[MACE-MPA-0 (machine-learned potential)] hexagonal CePd2In in P63/mmc, hexagonal, indium-site silver, substitution level 1/8: energy of substitution = 0.9 eV
[PBEsol] V2Au in C2/m, (001) surface, 17.7 Å film: work function = 4.7 eV